Simulation summary

optB88-vdW//rev-vdW-DF2 run on Ni(CO)₄(a) → Ni(CO)₃(a) + CO(a) on Si-terminated NiSi₂(111) with 2.6 adsorbed N(CH₃)₂ per nm², supercell area of 1.15 nm² (remark: the same calculation in rev-vdW-DF2 missed its lab check on clean surfaces' barriers; it binds differently on the clean surface) finished: energy of the transition state less that on the clean surface, both relative to the gas = 0.30 eV
HSE06 hybrid DFT run on monoclinic zirconium oxide (P2₁/c), complex of a Hf dopant on a Zr site and a Ti dopant on a Zr site, charge -2, spin 1, about C1 symmetry, nucleus: O with 2 Zr at 1.98 to 2.08 Å and 1 Ti at 2.15 Å, 2.15 Å from the atom with the most spin finished: principal ¹⁷O hyperfine value (smallest in size) = 0.42 MHz, principal ¹⁷O hyperfine value (middle in size) = 1.33 MHz, principal ¹⁷O hyperfine value (largest in size) = 2.29 MHz, core-polarization part of the isotropic ¹⁷O hyperfine coupling = -0.43 MHz
r2SCAN ΔSCF run on m-hafnium dioxide, complex of a Zr dopant on a Hf site and a Cu interstitial defect, charge +3, atom: O with 1 Cu at 1.83 Å, 2 Hf at 2.18 to 2.20 Å and 1 Zr at 2.32 Å, 1.8 Å from the defect (remark: such values missed their lab check; less sure, as charge may have moved towards the hole) finished: core-level O 1s binding-energy shift (relative to the same site in the perfect crystal) = 1.40 eV, core-level O 1s binding-energy shift (relative to the mean over O's sites in the perfect crystal) = 1.16 eV, final-state (screening) part of the O 1s shift (relative to the same site in the perfect crystal) = -0.58 eV
PBEsol on r2SCAN+rVV10 geometries run on substitutional nitrogen at the O site in the 180° polarization domain wall lying on (010) in Pca2_1 Hf₀.₅Zr₀.₅O₂, with the tetragonal pattern kept and the polar layers in register, cations ordered in planes that alternate along c, at -1% biaxial strain across the polar axis, charge -1, defect at (0.25, 0.75, 0.25) of the non-polar parent's cell, 3-fold O site, one defect per 53 Å² of wall, wall moving with oxygen staying in its cation tetrahedron (remark: not checked against measurements; the wall slides freely from some places; uncorrected for its images' field, which can attract the wall) finished: highest overall climb for the wall to pass the defect (easier direction) = 0.463 eV, highest overall climb for the wall to pass the defect (harder direction) = 0.495 eV